Compound, System, Method, Remark, B 1s binding energy shift relative to B bonded to 3 Cl in gas-phase BCl3 [eV]
α-cristobalite SiO2(101) surface with 4.9 single silanol groups per nm², "B atom (in C6H19BHfN3O2; bonded to 2 O, and to O of the surface) of the adsorbed product of the step B-O-H* + Hf(NMe2)4 → B-O-Hf(NMe2)3* + HNMe2 (earlier: BCl3 binds at O-H and loses Cl as HCl, then H2O replaces the grafted group's Cl with OH, releasing HCl (twice)), adsorption density 0.61 nm⁻²", HSE06 ΔSCF on r2SCAN+rVV10 geometries, "not checked against measurements; the product may have lower forms; less sure, as electrons probably drifted into a level that the hole pulls down", -1.72